Calculated properties

Q: What does PBEsol give for orthorhombic CsIn₃ (space group F222)?
A: The near-Fermi-level density of states (DOS, window half-width ≈ 0.4 eV) is 0.216 states/eV per atom.

Task: estimate the MACE-MPA-0+D3(BJ) (machine-learned potential) result for YScCu2O4 (space group P-3m1).
Answer: enthalpy of formation -2.47 eV atom⁻¹

Task: estimate the r2SCAN result for a neutral Sc antisite on the Ga site (Sc_Ga) (10-fold site) in tetragonal ScPt₂Ga₇ (space group I4/mmm) (cell size N_atoms = 30).
Answer: average outward movement of the atoms coordinating the defect site 0.027 Å and maximum host-atom displacement 0.045 Å

Q: What does r2SCAN+rVV10 give for a P dopant on an O site (P_O) (next to 2 Ge and 1 Si) in orthorhombic ordered Ge₀.₅Si₀.₅O₂ (space group Cmmm) (1/32 substitution)?
A: The total spin magnetic moment of the cell is 1 Bohr magnetons and the largest single-site spin moment (m_max) is 0.430 Bohr magnetons.